Within GGA-PBEsol, La4PtO8 (space group Cmmm) is found to have a lowest q = 0 optical phonon frequency ν$_{opt}$ (minus sign if imaginary) of -157.3 cm-1, an ε$_{∞}$ (isotropic average) of 5.769 and a mean long-wavelength refractive index of 2.402.
Ba2NiAg3Si2 (space group P3m1) was studied in HSE, where its lowest q = 0 optical phonon frequency ν$_{opt}$ (minus sign if imaginary) equals 36.39 cm-1.
Within r²SCAN, β-beryllia ((001) in-plane biaxial strain of +1%) is found to have a lowest q = 0 optical phonon frequency ν$_{opt}$ (minus sign if imaginary) of 193.5 cm-1.
Within PET-OMat-S (machine-learned potential), Sn3STe2 (space group Cm) is found to have a lowest q = 0 optical phonon frequency ν$_{opt}$ (minus sign if imaginary) of 43.21 cm-1.
monoclinic Co$_{2}$Fe$_{5}$Ni$_{5}$ (space group C2/m) was studied in SevenNet-0 (machine-learned potential), where its lowest q = 0 optical phonon frequency ν$_{opt}$ (minus sign if imaginary) equals 119.8 cm-1.
orthorhombic SrNiPdAlSi (space group Pma2) was studied in MACE-MPA-0 (machine-learned potential), where its lowest q = 0 optical phonon frequency ν$_{opt}$ (minus sign if imaginary) equals 65.72 cm-1.
Within HSE06+D3(BJ), orthorhombic C$_{12}$H$_{14}$Ru (space group P2$_{1}$2$_{1}$2$_{1}$) (under 4.5 GPa) (remark: doubtful: the cell isn't fully relaxed) is found to have a lowest q = 0 optical phonon frequency ν$_{opt}$ (minus sign if imaginary) of 52.71 cm-1.
Within PET-OMat-S (machine-learned potential), rhombohedral TiNb$_{5}$C$_{3}$ (space group R3) is found to have a lowest q = 0 optical phonon frequency ν$_{opt}$ (minus sign if imaginary) of 165.2 cm-1.
LiTaIrAl (space group F-43m) was studied in DFT-LDA, where its lowest q = 0 optical phonon frequency ν$_{opt}$ (minus sign if imaginary) equals 177.6 cm-1.
Within SevenNet-l3i5+D3(BJ) (machine-learned potential), Sr2TiPtO6 (space group I4/m) is found to have a lowest q = 0 optical phonon frequency ν$_{opt}$ (minus sign if imaginary) of -52.20 cm-1.
Within r²SCAN, Li4UO5 (space group I4/m) (+0.75% biaxial strain in the (001) plane) is found to have a lowest q = 0 optical phonon frequency ν$_{opt}$ (minus sign if imaginary) of 165.7 cm-1, an ε$_{∞}$ (isotropic average) of 3.952, a mean long-wavelength refractive index of 1.988 and a n$_{e}$ − n$_{o}$ of 0.062.
orthorhombic InGa$_{4}$P$_{4}$Sb (space group Imm2) was studied in GGA-PBEsol, where its lowest q = 0 optical phonon frequency ν$_{opt}$ (minus sign if imaginary) equals 32.82 cm-1.
Within GGA-PBEsol, GdAu2Pb (space group Fm-3m) is found to have a lowest q = 0 optical phonon frequency ν$_{opt}$ (minus sign if imaginary) of 71.62 cm-1.
monoclinic Cs$_{4}$TiO$_{4}$ (cesium orthotitanate) (space group C2/m) was studied in MACE-MPA-0 (machine-learned potential) (remark: doubtful: it relaxed to a cell whose proportions differ from the given one's by over 8%), where its lowest q = 0 optical phonon frequency ν$_{opt}$ (minus sign if imaginary) equals -209.1 cm-1.
TiZr5N5 (space group C2/m) was studied in PET-OMAD-S (machine-learned potential), where its lowest q = 0 optical phonon frequency ν$_{opt}$ (minus sign if imaginary) equals 161.4 cm-1.
orthorhombic ordered In$_{0.75}$Ga$_{0.25}$P (space group Amm2) (+2.25% biaxial strain in (001), no Poisson relaxation) was studied in r²SCAN, where its lowest q = 0 optical phonon frequency ν$_{opt}$ (minus sign if imaginary) equals 58.57 cm-1.
Within r2SCAN+D3(BJ), C24H12B2N4S4 (space group P-1) (at 1 GPa) is found to have a lowest q = 0 optical phonon frequency ν$_{opt}$ (minus sign if imaginary) of 38.52 cm-1.
Within GGA-PBEsol, tetragonal KNaLiNiO$_{2}$ (space group I-4m2) is found to have a lowest q = 0 optical phonon frequency ν$_{opt}$ (minus sign if imaginary) of -109.2 cm-1.
Within GGA-PBEsol, CaCdZnSe3 (space group Imm2) is found to have a lowest q = 0 optical phonon frequency ν$_{opt}$ (minus sign if imaginary) of 31.00 cm-1, an ε$_{∞}$ (isotropic average) of 6.172 and a mean long-wavelength refractive index of 2.484.
trigonal Ta$_{4}$MoSi$_{3}$C$_{8}$ (space group P3m1) was studied in PET-OMat-S (machine-learned potential), where its lowest q = 0 optical phonon frequency ν$_{opt}$ (minus sign if imaginary) equals 23.05 cm-1.
trigonal SnHgS$_{2}$ (space group P3m1) was studied in GGA-PBEsol, where its lowest q = 0 optical phonon frequency ν$_{opt}$ (minus sign if imaginary) equals 19.15 cm-1.
magnesium scandium sulfide thiospinel (-1.5% [001] uniaxial strain) was studied in GGA-PBEsol, where its lowest q = 0 optical phonon frequency ν$_{opt}$ (minus sign if imaginary) equals 84.04 cm-1, its ε$_{∞}$ (isotropic average) equals 6.627 and its mean long-wavelength refractive index equals 2.574.
Within MACE-MPA-0 (machine-learned potential), tetragonal Ba$_{3}$GeO$_{4}$ (space group P4/mmm) is found to have a lowest q = 0 optical phonon frequency ν$_{opt}$ (minus sign if imaginary) of -316.5 cm-1.
Within DFT-LDA, hexagonal UGa$_{2}$ (space group P6/mmm) (remark: doubtful: the cell's symmetry or starting geometry may have kept it from a lower structure) is found to have a lowest q = 0 optical phonon frequency ν$_{opt}$ (minus sign if imaginary) of 115.3 cm-1.